{"compound": "Cu2BrI", "space_group": "No. 26", "system": "on the lattice of Cu2ClI", "method": "PBE", "isotropic shear modulus μ (Hill approximation) [GPa]": 11.33, "isotropic Young's modulus in the Voigt–Reuss–Hill (VRH) scheme [GPa]": 31.90}
{"compound": "Ga5As4Sb", "space_group": "No. 8", "method": "PET-OMat-S (machine-learned potential)", "isotropic shear modulus μ (Hill approximation) [GPa]": 35.76, "isotropic Young's modulus in the Voigt–Reuss–Hill (VRH) scheme [GPa]": 88.23}